compound; case; functional; remark; result
wurtzite Al0.67Sc0.33N with B on 8.33% of the cation sites; stress-free, one quasi-random Al28Sc16B4N48 cell, single domain; r2SCAN+rVV10; not checked against measurements; "elastic stiffness constant C11 303 GPa; elastic stiffness constant C12 153 GPa; elastic stiffness constant C13 125 GPa; elastic stiffness constant C33 196 GPa; elastic stiffness constant C44 98 GPa"
Mg-Zr co-doped wurtzite Al0.75Sc0.25N with 2.08% Mg and 2.08% Zr on the cation sites; single-domain, fully relaxed Al34Sc12ZrMgN48 supercell, one special quasi-random structure; r2SCAN meta-GGA; not checked against measurements; "elastic stiffness constant C11 321 GPa; elastic stiffness constant C12 144 GPa; elastic stiffness constant C13 127 GPa; elastic stiffness constant C33 244 GPa; elastic stiffness constant C44 103 GPa"
wurtzite AlN with Be on 4.17% of the cation sites and Hf on 4.17% of the cation sites; stress-free, one quasi-random Al44Be2Hf2N48 cell, single domain; GGA-PBEsol; not checked against measurements; "elastic stiffness constant C11 360 GPa; elastic stiffness constant C12 136 GPa; elastic stiffness constant C13 113 GPa; elastic stiffness constant C33 325 GPa; elastic stiffness constant C44 107 GPa"
polar Pca2₁ phase of ZrO2 with 6.25 cat.% La and compensating vacancies on 1.56% of O sites; biaxially strained (0%) (111) film, one Zr30La2O63 special quasi-random supercell, monodomain state, direction 1 the long axis and direction 3 the polar axis, with P measured from fluorite; r2SCAN meta-GGA; not checked against measurements; "elastic stiffness constant C11 318 GPa; elastic stiffness constant C22 352 GPa; elastic stiffness constant C33 356 GPa; elastic stiffness constant C23 120 GPa; elastic stiffness constant C13 98 GPa; elastic stiffness constant C12 123 GPa"
ZrO2:(Sc,Cl) in the polar Pca2₁ phase, 3.12% cation-site Sc and 1.56% anion-site Cl; zero stress, single Zr31ScO63Cl SQS, single domain, axis 1 ∥ long axis, axis 3 ∥ P (fluorite reference); r2SCAN+rVV10; not checked against measurements; "elastic stiffness constant C11 366 GPa; elastic stiffness constant C22 374 GPa; elastic stiffness constant C33 359 GPa; elastic stiffness constant C23 120 GPa; elastic stiffness constant C13 102 GPa; elastic stiffness constant C12 142 GPa"
wurtzite-type Al0.83Sc0.17N with yttrium substituted on 8.33% of the cation sites; single-domain, fully relaxed Al36Sc8Y4N48 supercell, one special quasi-random structure; DFT-LDA; not checked against measurements; "elastic stiffness constant C11 306 GPa; elastic stiffness constant C12 155 GPa; elastic stiffness constant C13 132 GPa; elastic stiffness constant C33 234 GPa; elastic stiffness constant C44 96 GPa"
Zn0.67Mg0.33O (wurtzite, [V_O] = 4.17% of O sites, uncompensated); single-domain, fully relaxed Zn32Mg16O46 supercell, one special quasi-random structure; HSE06 hybrid DFT; not checked against measurements; "elastic stiffness constant C11 198 GPa; elastic stiffness constant C12 103 GPa; elastic stiffness constant C13 88 GPa; elastic stiffness constant C33 179 GPa; elastic stiffness constant C44 48 GPa"
wurtzite-type Al0.75Sc0.25N with gallium substituted on 33.3% of the cation sites; single-domain, fully relaxed Al20Ga16Sc12N48 supercell, one special quasi-random structure; GGA-PBEsol; not checked against measurements; "elastic stiffness constant C11 300 GPa; elastic stiffness constant C12 140 GPa; elastic stiffness constant C13 122 GPa; elastic stiffness constant C33 246 GPa; elastic stiffness constant C44 87 GPa"
Ba- and W-codoped o-ZrO2 (Pca2₁), Ba at 6.25% and W at 6.25% of the cation sublattice; zero stress, single Zr28Ba2W2O64 SQS, single domain, axis 1 ∥ long axis, axis 3 ∥ P (fluorite reference); HSE06 hybrid DFT; "not checked against measurements; the polar phase is strongly distorted"; "elastic stiffness constant C11 189 GPa; elastic stiffness constant C22 297 GPa; elastic stiffness constant C33 328 GPa; elastic stiffness constant C23 115 GPa; elastic stiffness constant C13 58 GPa; elastic stiffness constant C12 76 GPa"
wurtzite Ga0.75Sc0.25N with La on 8.33% of the cation sites; stress-free, one quasi-random Ga32Sc12La4N48 cell, single domain; DFT-LDA; not checked against measurements; "elastic stiffness constant C11 252 GPa; elastic stiffness constant C12 140 GPa; elastic stiffness constant C13 115 GPa; elastic stiffness constant C33 221 GPa; elastic stiffness constant C44 64 GPa"
polar orthorhombic (Pca21) ZrO2 with Ce on 12.5% of the cation sites; (001) film at 0% biaxial strain, one quasi-random Zr28Ce4O64 cell, single domain, axis 1 the long one and 3 along the polarization as counted from fluorite; r2SCAN+rVV10; not checked against measurements; "elastic stiffness constant C11 348 GPa; elastic stiffness constant C22 376 GPa; elastic stiffness constant C33 368 GPa; elastic stiffness constant C23 132 GPa; elastic stiffness constant C13 116 GPa; elastic stiffness constant C12 142 GPa"
polar orthorhombic (Pca21) HfO2 with Al on 6.25% of the cation sites and V on 6.25% of the cation sites; stress-free, one quasi-random Hf28Al2V2O64 cell, single domain, axis 1 the long one and 3 along the polarization as counted from fluorite; GGA-PBEsol; not checked against measurements; "elastic stiffness constant C11 257 GPa; elastic stiffness constant C22 365 GPa; elastic stiffness constant C33 358 GPa; elastic stiffness constant C23 124 GPa; elastic stiffness constant C13 70 GPa; elastic stiffness constant C12 110 GPa"